First-principles data

* tetragonal Sn2HgBi2 (P4/mbm): vdW-DF-cx formation enthalpy 0.07 eV atom⁻¹
* alpha-gallium oxide (R-3c): LDA formation enthalpy -2.19 eV atom⁻¹ [experiment: Ga2O3 (C2/m): formation enthalpy = -1080 kJ/mol (298 K)]
* tetragonal NbMo5Pt2 (P-4m2): SevenNet-0 (machine-learned potential) formation enthalpy -0.29 eV atom⁻¹
* tetragonal MoRh4Pt4 (I4/mmm): PBEsol formation enthalpy -0.20 eV atom⁻¹
* monoclinic ordered Y2Si1.5Ge0.5O7 (P2_1): r²SCAN formation enthalpy -3.34 eV atom⁻¹
* Mn2Rh3Ge (Cmmm): HSE06 (remark: doubtful: it includes the strain energy of another functional's geometry) formation enthalpy -0.73 eV atom⁻¹
* InGaSe3 (C2/m): r²SCAN+D3(BJ) formation enthalpy -0.62 eV atom⁻¹
* SrCu2Sn (P63/mmc): rev-vdW-DF2 formation enthalpy -0.19 eV atom⁻¹
* triclinic Mg2Zn3S2O3 (P1): r²SCAN+D3(BJ)-ATM formation enthalpy -1.74 eV atom⁻¹
* tetragonal Cs2AgAuBr6 (I4/mmm): PBEsol formation enthalpy -1.06 eV atom⁻¹
* tetragonal W3RuIr2 (P4/mmm): r²SCAN formation enthalpy -0.16 eV atom⁻¹
* hexagonal BaPt (P6_3/mmc): optB86b-vdW (remark: doubtful: it includes the strain energy of another functional's geometry) formation enthalpy -0.81 eV atom⁻¹
* Sb6Se4Te5 (C2/m), sheet, 1 layer: MACE-MPA-0+D3(BJ) (machine-learned potential) formation enthalpy -0.12 eV atom⁻¹
* monoclinic CdZn2S3 (Cc): SOGGA (remark: doubtful: it includes the strain energy of another functional's geometry) formation enthalpy -0.70 eV atom⁻¹
* Ag2CuTaTe4 (P-42m): PBEsol formation enthalpy -0.19 eV atom⁻¹
* tetragonal Co3Ni4Al7 (P4mm): PET-OMat-S (machine-learned potential) formation enthalpy -0.63 eV atom⁻¹
* tetragonal Ca3Ag2Ga (P4/mmm): r²SCAN+SOC formation enthalpy -0.35 eV atom⁻¹
* SnTiS2Te2 (Imm2): PET-MAD-S 1.6 (machine-learned potential) formation enthalpy -0.73 eV atom⁻¹
* orthorhombic CaYZn4 (Immm): r²SCAN formation enthalpy -0.37 eV atom⁻¹
* orthorhombic MgZn6Ga2 (Immm): HSE06 (remark: doubtful: it includes the strain energy of another functional's geometry) formation enthalpy 0.04 eV atom⁻¹
* TiSnS3Se (Cm), sheet, 1 layer: SevenNet-0 (machine-learned potential) (remark: doubtful: it includes the strain energy of another functional's geometry) formation enthalpy -0.82 eV atom⁻¹
* tetragonal Fe5PtPd4 (P4/mmm): HSE06 (remark: doubtful: it includes the strain energy of another functional's geometry) formation enthalpy -0.38 eV atom⁻¹
* Al4GaNP4 (Imm2): PBEsol formation enthalpy -0.55 eV atom⁻¹
* orthorhombic TaNb2Mo3 (Cmmm): r²SCAN formation enthalpy -0.09 eV atom⁻¹
* monoclinic ordered BaSe0.6S0.2Te0.2 (Cm): HSE06 formation enthalpy -2.23 eV atom⁻¹
* monoclinic ordered Zn0.5Hg0.5Se (Cm): r²SCAN formation enthalpy -0.52 eV atom⁻¹
* cubic ZrTiMoPd (F-43m): PBEsol formation enthalpy -0.36 eV atom⁻¹
* monoclinic La2IrRh2Hg (C2/m): OFR2 (remark: doubtful: it includes the strain energy of another functional's geometry) formation enthalpy -0.56 eV atom⁻¹
* TaNbN2 (Imm2): LDA (remark: doubtful: it includes the strain energy of another functional's geometry) formation enthalpy -1.55 eV atom⁻¹
* monoclinic Pt2NiCu3 (C2/m): r²SCAN-L (remark: doubtful: it includes the strain energy of another functional's geometry) formation enthalpy -0.11 eV atom⁻¹
* monoclinic ordered In0.75Ga0.25Se0.75S0.25 (Pm), isolated sheet, 1 layer: HSE06+D3(BJ) (remark: doubtful: it includes the strain energy of another functional's geometry) formation enthalpy -0.54 eV atom⁻¹
* Zr3SiO (Cmcm): SevenNet-0 (machine-learned potential) formation enthalpy -1.49 eV atom⁻¹